First-principles data

Task: estimate the DFT (r2SCAN) result for a single He atom inserted into amorphous MoN (arithmetic mean over the sampled cells, lowest-energy position) (remark: a learned potential made the glass).
Answer: nearest-neighbour distance of He 2.19 Å and Nc of He 9.3

Task: estimate the DFT (r2SCAN) result for a single He atom inserted into amorphous Ti37Al27C36 (arithmetic mean over the sampled cells, lowest-energy position) (remark: a most stable site has a host atom moved to another place, and a lower one may have been missed; a learned potential made the glass).
Answer: nearest-neighbour distance of He 1.95 Å and Nc of He 1.3